AgCoF3 (P-1) by r2SCAN+U -> electron effective mass m* 0.51 m_0
FeSbO2Br (P21) by r2SCAN+U+rVV10 -> hole mass 19° off the bc-plane normal 1.4 m_0, hole effective mass at 19° from the c axis 3.5 m_0, effective hole mass parallel to b 6.1 m_0
Zr2AgAl (Pmmm) by DFT (r2SCAN) -> (ρλ)_max (worst transport axis) 23.4 ×10⁻¹⁶ Ω m²
Ta2Nb10RuAu3 (Pmmm) by DFT (r2SCAN) -> unscreened Drude plasma energy 2.52 eV, minimum unscreened ħω_p over polarizations 2.44 eV, lowest plasmon energy ħω_pl 17.63 eV, negative of the ratio of the real to the imaginary part of the permittivity at 633 nm 0.20, total solar absorptance of an opaque surface 32 %, visible light transmittance of a 10 nm film 12 %
Cs2PbZrO4 (Pmmn) by DFT (r2SCAN) -> NN Zr–O separation 1.94 Å, NN Pb–O separation 2.18 Å, NN Cs–O separation 3.00 Å
Sr4LaMg5 (P4/mmm) by DFT (r2SCAN) -> number of electrons in occupied 5d states per La atom 2.9, DOS-weighted average of E − E_F over occupied La 5d states -1.06 eV, number of electrons in occupied 4f states per La atom 0.1, DOS-weighted average of E − E_F over occupied La 4f states -0.52 eV
KY2MnO5 (Immm) by r2SCAN+U -> largest local spin moment inside an integration sphere 3.19 μB
LaYBi (I4/mmm) by r2SCAN+rVV10 -> La 5d partial density of states at the Fermi level per eV per La atom 1.04, La 4f partial density of states at the Fermi level per eV per La atom 0.11, Y 4d partial density of states at the Fermi level per eV per Y atom 0.90, Bi 6s partial density of states at the Fermi level per eV per Bi atom 0.004, Bi 6p partial density of states at the Fermi level per eV per Bi atom 0.053